Simulation summary

Calculations on a defect pair of Sn substituting for Zn and Si substituting for Zn in wurtzite OZn (charge +2, Cs symmetry, atom: the defect's Si, with 4 O as neighbours) with r2SCAN meta-GGA yield an on-site force constant (stiffest axis, with all other atoms held) of 42.7 eV/Å², an on-site force constant (middle axis, with all other atoms held) of 40.6 eV/Å² and an on-site force constant (softest axis, with all other atoms held) of 36.8 eV/Å².
Calculations on Li on Zn's site next to a vacancy of Se in zinc-blende ZnSe in F-43m (charge -1, C3v symmetry, atom: the defect's Li, with 3 Se as neighbours) with r2SCAN meta-GGA (remark: the structure may be metastable in r2SCAN) yield an on-site force constant (stiffest axis, with all other atoms held) of 3.46 eV/Å², an on-site force constant (middle axis, with all other atoms held) of 3.45 eV/Å² and an on-site force constant (softest axis, with all other atoms held) of 1.10 eV/Å².
Calculations on a defect pair of an O self-interstitial and Hf substituting for Y in cubic O3Y2 in Ia-3 (charge +1, C1 symmetry, atom: the defect's O, with 1 O, 1 Hf and 2 Y as neighbours) with r2SCAN meta-GGA yield an on-site force constant (stiffest axis, with all other atoms held) of 27.8 eV/Å², an on-site force constant (middle axis, with all other atoms held) of 13.4 eV/Å² and an on-site force constant (softest axis, with all other atoms held) of 4.99 eV/Å².
With r2SCAN meta-GGA, we obtain for a defect pair of a F interstitial defect and Mg substituting for Si in 4H-CSi in P63mc (4H polytype, charge 0, Cs symmetry, atom: the defect's Mg, with 1 F, 4 C and 3 Si as neighbours) an on-site force constant (stiffest axis, with all other atoms held) of 23.8 eV/Å², an on-site force constant (middle axis, with all other atoms held) of 19.3 eV/Å² and an on-site force constant (softest axis, with all other atoms held) of 11.1 eV/Å².